First-principles data

r2SCAN on r2SCAN+rVV10 geometries gives a surface Ti atom (bonded to 5 N, and to C of the adsorbate; 0.1 Å below the adsorbate-free surface's top heavy atom; one of 2 alike) beside intact adsorbed AlMe3 on pristine TiN (100) facet (coverage 0.86 × 10¹⁴ cm⁻²) a Bader atomic charge q(Ti) in the electronic ground state of 1.82 e and a final-state partial charge on Ti from Bader analysis, including the charge of the core hole of 1.44 e.
r2SCAN ΔSCF on r2SCAN+rVV10 geometries gives an O atom (in C4CoO4; bonded to C; O-C 1.18 Å) of reacted Co2(CO)8 (split into 2 × C4CoO4 (on Co and Si)) on bare CoSi2(111) slab whose topmost trilayer is Si–Co–Si (coverage 0.91 × 10¹⁴ cm⁻²) (remark: its lab check passed, but had no case like this; other products may be lower) an O 1s binding energy (referenced to the Fermi level, calibrated to one measured line) of 531.04 eV.
CCSD(T)//ωB97X-D3(BJ) predicts that the reaction GeOF2(g) + e⁻ → GeOF⁻(g) + F(g) (remark: not checked against measurements) has a thermochemical onset at 0 K of 1.25 eV.
a mean-field microkinetic model on optB88-vdW//rev-vdW-DF2 (worse than guessing on published processes) gives thermal ALD of Ru on Ru(10-15) from Ru(C2H5)Cp(CO)2, then O2 (doses: 10 Pa for 2 s then 100 Pa for 10 s, with 5 s purges) (remark: this model missed its lab check; every site acts as a step edge in the model; the precursor already loosens a ligand as it lands; the model has no sink for the precursor's carbon, so any that stays limits growth; saturation is unsure, as dense layers rebuild the surface; no growth of Ru, with solid RuO2 favoured; that may be false, as this functional puts deposition too far uphill) a net growth per cycle (GPC) of Ru at 100 °C of 0.00 atoms/nm².